DFT results

the tetragonal HfTi4N5 (3 1 0) surface (space group I4/m) (slab: large) was studied in RPBE, where its E_ad of H using RPBE equals -0.14 eV.

the tetragonal Ti3Pd2Te (0 0 1) surface (space group I4/mmm) was studied in RPBE, where its E_ad of H using RPBE equals -0.57 eV.

Within RPBE, tetragonal CaZn11 (space group I41/amd) (slab: large) (remark: relaxed again to a volume 9% larger than its try's) is found to have an E_ad of H using RPBE of 0.04 eV, a RPBE-calculated adsorption energy E_ads for CO of -0.35 eV and a RPBE adsorption energy of H relative to that of CO of 0.39 eV.

the tetragonal TiPt2Cd (1 1 2) surface (space group I4/mmm) was studied in RPBE, where its E_ad of H using RPBE equals -0.05 eV.